{"compound": "wurtzite CdS", "space_group": "P6₃mc, hexagonal", "system": "Au replacing Cd (Au_Cd), in the growth that favours it most, with chemical potentials relative to the elements of 0 eV for Au and -1.39 eV for Cd", "method": "r²SCAN+rVV10 with HSE06 band edges", "remark": "not checked against measurements", "formation energy (charge +2, Fermi level at VBM) [eV]": 1.37, "formation energy (charge -1, Fermi level at VBM) [eV]": 2.42, "midgap formation energy [eV]": 1.31}
{"compound": "bixbyite Y₂O₃", "system": "Fe replacing Y (Fe_Y), on the 8a site with 6 O neighbours at a mean 2.28 Å, with the pure elements as reservoirs", "method": "HSE06 hybrid DFT", "remark": "a hybrid suits this metal reservoir poorly; not checked against measurements", "formation energy (charge -2, Fermi level at VBM) [eV]": 14.75}
{"compound": "WO₃", "space_group": "P2₁/c, monoclinic", "system": "Fe interstitial (Feᵢ), in the growth that favours it most, with chemical potentials relative to the elements of -0.79 eV for Fe", "method": "r²SCAN with HSE06 band edges", "remark": "a lower state may be missing; an unsure finite-size correction; not checked against measurements", "formation energy (charge +5, Fermi level at VBM) [eV]": -9.10}
{"compound": "MgZn3Se4", "space_group": "P-43m", "system": "Ta on Zn's site, an ordered alloy, in the growth that favours it most, with chemical potentials relative to the elements of -0.07 eV for Ta and -0.24 eV for Zn", "method": "r²SCAN with HSE06 band edges", "remark": "an unsure finite-size correction; not checked against measurements", "formation energy (charge +3, Fermi level at VBM) [eV]": -1.01}
{"compound": "ZrO₂", "space_group": "Pca2₁, orthorhombic", "system": "Fe interstitial (Feᵢ), with the pure elements as reservoirs", "method": "HSE06 hybrid DFT", "remark": "a lower state may be missing; a hybrid suits this metal reservoir poorly; not checked against measurements", "formation energy (charge 0, Fermi level at VBM) [eV]": 4.10, "formation energy (charge -1, Fermi level at VBM) [eV]": 8.70, "formation energy (charge -2, Fermi level at VBM) [eV]": 13.81}
{"compound": "Al₄Sb₃As", "space_group": "P4̄3m, cubic", "system": "Au replacing Al (Au_Al), an ordered alloy, in the growth that favours it most, with chemical potentials relative to the elements of -0.42 eV for Au and -0.48 eV for Al", "method": "r²SCAN+rVV10 with HSE06 band edges", "remark": "the defect may not keep this charge in a larger cell; not checked against measurements", "formation energy (charge +2, Fermi level at VBM) [eV]": 2.38}
{"compound": "antimonselite (Sb₂Se₃)", "system": "Li replacing Sb (Li_Sb), on the 4c site with 6 Se neighbours at a mean 2.95 Å, in the growth that favours it most, with chemical potentials relative to the elements of -2.17 eV for Li and -0.71 eV for Sb", "method": "r²SCAN+rVV10 with HSE06 band edges", "remark": "not checked against measurements", "formation energy (charge 0, Fermi level at VBM) [eV]": 0.81, "formation energy (charge -1, Fermi level at VBM) [eV]": 1.52, "formation energy (charge -2, Fermi level at VBM) [eV]": 1.56, "midgap formation energy [eV]": 0.14}
{"compound": "ferroelectric LiTaO3", "space_group": "R3c", "system": "Pd on Li's site, with the pure elements as reservoirs", "method": "HSE06 hybrid DFT", "remark": "a hybrid suits this metal reservoir poorly; not checked against measurements", "formation energy (charge -1, Fermi level at VBM) [eV]": 8.86}
{"compound": "AlGa₇As₈", "space_group": "F4̄3m, cubic", "system": "Ba replacing Al (Ba_Al), an ordered alloy, in the growth that favours it most, with chemical potentials relative to the elements of -2.64 eV for Ba and -1.1 eV for Al", "method": "r²SCAN with HSE06 band edges", "remark": "not converged with the cell's size; not checked against measurements", "formation energy (charge +1, Fermi level at VBM) [eV]": 3.33, "formation energy (charge -1, Fermi level at VBM) [eV]": 4.39}
{"compound": "Al₃InAs₄", "space_group": "P4̄3m, cubic", "system": "Ge replacing In (Ge_In), an ordered alloy, in the growth that favours it most, with chemical potentials relative to the elements of 0 eV for Ge and -0.66 eV for In", "method": "r²SCAN with HSE06 band edges", "remark": "not checked against measurements", "formation energy (charge +1, Fermi level at VBM) [eV]": -0.78, "formation energy (charge -1, Fermi level at VBM) [eV]": 3.12, "midgap formation energy [eV]": 0.29}
{"compound": "Aurivillius-phase Ta₂Bi₂SrO₉", "space_group": "Cmc2₁, orthorhombic", "system": "Hf replacing Sr (Hf_Sr), in the growth that favours it most, with chemical potentials relative to the elements of -6.91 eV for Hf and -5.01 eV for Sr", "method": "r²SCAN with HSE06 band edges + a hydrogenic model with r²SCAN's band mass", "remark": "not checked against measurements", "formation energy (charge +1, Fermi level at VBM) [eV]": 0.17, "formation energy (charge 0, Fermi level at VBM) [eV]": 3.94}
{"compound": "gamma-InSe", "space_group": "R3m, rhombohedral", "system": "Pd interstitial (Pdᵢ), in the growth that favours it most, with chemical potentials relative to the elements of -0.61 eV for Pd", "method": "r²SCAN+rVV10 with HSE06 band edges", "remark": "a lower state may be missing; not checked against measurements", "formation energy (charge +1, Fermi level at VBM) [eV]": 0.71, "formation energy (charge 0, Fermi level at VBM) [eV]": 0.87, "midgap formation energy [eV]": 0.87}
{"compound": "YAG (Y3Al5O12)", "space_group": "Ia-3d", "system": "Be on Al's site, on the 24d site with 4 O neighbours at a mean 1.77 Å, in the growth that favours it most, with chemical potentials relative to the elements of -4.85 eV for Be and -6.85 eV for Al", "method": "r²SCAN with HSE06 band edges", "remark": "not checked against measurements", "formation energy (charge +2, Fermi level at VBM) [eV]": 0.39, "formation energy (charge -1, Fermi level at VBM) [eV]": 3.45, "midgap formation energy [eV]": 0.32}
{"compound": "Al2SbAs", "space_group": "P-4m2", "system": "O on As's site, an ordered alloy, in the growth that favours it most, with chemical potentials relative to the elements of -5.61 eV for O and -1.22 eV for As", "method": "r²SCAN+rVV10 with HSE06 band edges", "remark": "not checked against measurements", "formation energy (charge +1, Fermi level at VBM) [eV]": 2.48, "formation energy (charge 0, Fermi level at VBM) [eV]": 3.29, "formation energy (charge -1, Fermi level at VBM) [eV]": 3.96, "midgap formation energy [eV]": 3.15}
{"compound": "Al₇ScN₈", "space_group": "Cm, monoclinic", "system": "vanadium replacing Al, an ordered alloy, on the 2a site with 4 N neighbours at a mean 1.91 Å, in the growth that favours it most, with chemical potentials relative to the elements of -0.57 eV for V and -1.12 eV for Al", "method": "r²SCAN with HSE06 band edges", "remark": "the host itself is unstable; the chemical potentials are unsure; an unsure finite-size correction; not checked against measurements", "formation energy (charge -3, Fermi level at VBM) [eV]": 16.70}
{"compound": "BiSbTe₃", "space_group": "P2/m, monoclinic", "system": "vanadium replacing Bi, an ordered alloy, in the growth that favours it most, with chemical potentials relative to the elements of -1.22 eV for V and -0.34 eV for Bi", "method": "r²SCAN+rVV10 with HSE06 band edges", "remark": "an unsure finite-size correction; not checked against measurements", "formation energy (charge +2, Fermi level at VBM) [eV]": 1.15, "formation energy (charge 0, Fermi level at VBM) [eV]": 0.57, "formation energy (charge -1, Fermi level at VBM) [eV]": 0.67, "midgap formation energy [eV]": 0.37}
{"compound": "stibnite Sb₂S₃", "system": "Sn replacing S (Sn_S), on the 4c site with 3 Sb neighbours at a mean 2.75 Å, in the growth that favours it most, with chemical potentials relative to the elements of -0.51 eV for Sn and -0.53 eV for S", "method": "r²SCAN+rVV10 with HSE06 band edges", "remark": "not checked against measurements", "formation energy (charge +5, Fermi level at VBM) [eV]": -1.69, "formation energy (charge +4, Fermi level at VBM) [eV]": -1.88, "formation energy (charge +3, Fermi level at VBM) [eV]": -0.67, "formation energy (charge +2, Fermi level at VBM) [eV]": -0.19, "formation energy (charge +1, Fermi level at VBM) [eV]": 0.72, "formation energy (charge 0, Fermi level at VBM) [eV]": 1.54}
{"compound": "Zn₄SeS₃", "space_group": "P4̄3m, cubic", "system": "Te replacing Se (Te_Se), an ordered alloy, in the growth that favours it most, with chemical potentials relative to the elements of 0 eV for Te and -0.56 eV for Se", "method": "r²SCAN with HSE06 band edges", "remark": "the defect may not keep this charge in a larger cell; not checked against measurements", "formation energy (charge +1, Fermi level at VBM) [eV]": 0.81}
{"compound": "α-quartz GeO₂", "system": "Co replacing Ge (Co_Ge), in the growth that favours it most, with chemical potentials relative to the elements of -1.77 eV for Co and -3.08 eV for Ge", "method": "r²SCAN with HSE06 band edges", "remark": "not converged with the cell's size; an unsure finite-size correction; not checked against measurements", "formation energy (charge +4, Fermi level at VBM) [eV]": -0.83}
{"compound": "alpha-GeSe", "space_group": "Pnma", "system": "vanadium (V, which isn't a vacancy) on Ge's site, in the growth that favours it most, with chemical potentials relative to the elements of -1.89 eV for V and 0 eV for Ge", "method": "r²SCAN+rVV10 with HSE06 band edges", "remark": "the defect may not keep this charge in a larger cell; not checked against measurements", "formation energy (charge +2, Fermi level at VBM) [eV]": 1.74, "formation energy (charge +1, Fermi level at VBM) [eV]": 1.38, "formation energy (charge -3, Fermi level at VBM) [eV]": 5.99}
{"compound": "Ge4Se3S", "space_group": "P-1", "system": "Y on Ge's site, an ordered alloy, on the 2i site with 1 S + 2 Se neighbours at a mean 2.53 Å, in the growth that favours it most, with chemical potentials relative to the elements of -5.18 eV for Y and 0 eV for Ge", "method": "r²SCAN+rVV10 with HSE06 band edges + a hydrogenic model with r²SCAN's band mass", "remark": "not converged with the cell's size; not checked against measurements", "formation energy (charge 0, Fermi level at VBM) [eV]": 2.04}
{"compound": "ZrSiO₄", "space_group": "I4₁/amd, tetragonal", "system": "F interstitial (Fᵢ), in the growth that favours it most, with chemical potentials relative to the elements of -2.75 eV for F", "method": "r²SCAN with HSE06 band edges", "remark": "a lower state may be missing; not checked against measurements", "formation energy (charge 0, Fermi level at VBM) [eV]": 4.10, "formation energy (charge -1, Fermi level at VBM) [eV]": 5.84, "midgap formation energy [eV]": 2.62}
{"compound": "GaAlSb2", "space_group": "P-4m2", "system": "Na on Al's site, an ordered alloy, in the growth that favours it most, with chemical potentials relative to the elements of -0.88 eV for Na and -0.48 eV for Al", "method": "r²SCAN+rVV10 with HSE06 band edges", "remark": "not checked against measurements", "formation energy (charge 0, Fermi level at VBM) [eV]": 2.79, "formation energy (charge -1, Fermi level at VBM) [eV]": 2.87, "formation energy (charge -2, Fermi level at VBM) [eV]": 3.29, "midgap formation energy [eV]": 2.20}
{"compound": "ZrHfO₄", "space_group": "P1̄, triclinic", "system": "Re replacing Zr (Re_Zr), an ordered alloy, in the growth that favours it most, with chemical potentials relative to the elements of 0 eV for Re and -6.31 eV for Zr", "method": "r²SCAN with HSE06 band edges", "remark": "not checked against measurements", "formation energy (charge -3, Fermi level at VBM) [eV]": 15.25, "midgap formation energy [eV]": 1.09}